α-cristobalite SiO2(101) with 4.9 single silanols per nm², band of the Hf-N stretch of N bonded to two C and Hf (mixed with the rock of CH3 bonded to N; symmetric N-C stretch of CH3 bonded to N; one mode per cell) at the reacting site after the step O-Hf(C5H5)(NMe2)2* → O-HfH(C5H5)(NMe2)* + MeN=CH2 (earlier: HfCp(NMe2)3 binds at O-H and loses NMe2 as HNMe2), 1.6 nm² cell by r2SCAN+rVV10 (remark: the product may have lower forms) -> mean length of the bonds involved in the stretch 2.002 Å, Cartesian spring constant between the bonded atoms along the internuclear axis 20.3 eV/Å², relative contribution of the named vibration to the band 46 %